{"compound": "HfTi3", "space_group": "Cmcm", "method": "HSE12s", "calculated bandgap energy [eV]": 0.00}